Calculated properties

GLLB-SC run on HfTiS4 in P21212 (remark: doubtful) finished: electron effective mass m* = 0.69 m₀
PBE run on HfSSe in Cm, sheet, 1 layer (remark: doubtful) finished: electron effective mass m* = 0.39 m₀
PBE+D3(BJ) run on CdZnCl4 in C2/m finished: electron effective mass m* = 0.37 m₀
r2SCAN run on Al5P3Sb2 in Cm (remark: doubtful) finished: electron effective mass m* = 0.35 m₀